Simulation summary

GeBiSb3Te7 (P3m1) (-3% biaxial strain in the (11-20) plane) was studied in rev-vdW-DF2, where its cell length a equals 4.250 angstrom, its lattice parameter c equals 23.04 angstrom, its density equals 6.933 g/cm³, its average nearest-neighbour interatomic distance equals 2.986 angstrom, its min. Bi–1NN distance equals 3.030 angstrom and its distance from Bi to its farthest first-shell neighbor equals 3.248 angstrom.

Hg2CuTi-type CoTi2Si (under biaxial strain of -2% in the (001) plane) was studied in MACE-MPA-0 (machine-learned potential), where its volume per atom equals 13 A^3/atom.

Within HSE06@PBE, an isolated sheet of WSSe (biaxially strained in plane by -0.8%) is found to have a theoretical band gap of 2.3 eV.

Within PBE, 2H-AlP is found to have a volume per atom of 21 A^3/atom.

baddeleyite-type TaNO (+1.5% [100] uniaxial strain, lateral dimensions fixed) was studied in LDA, where its energy difference ΔE with respect to the unstrained lattice equals 3.221 meV per atom and its uniaxial stress σ (positive in tension) equals 6.965 GPa.

SnGeSi4O12 (C2) (under biaxial strain of +1% in the (001) plane) was studied in PBE, where its directionally averaged hole effective mass (harmonic mean) equals 3.229 m_e, its energy difference ΔE with respect to the unstrained lattice equals 0.444 meV per atom and its mean in-plane stress σ∥ (positive = tensile) equals 0.879 GPa.

ordered Ge0.25Si0.75O2 (C2) (uniaxial strain ε = +1.2% along [010]) was studied in rigid-ion Morse (force field), where its volume per atom equals 15 A^3/atom.

Within PBEsol, cubic double perovskite NbYBa2O6 (uniaxial strain ε = -1.5% along [111]) is found to have a CBM effective mass of 0.64 m_e.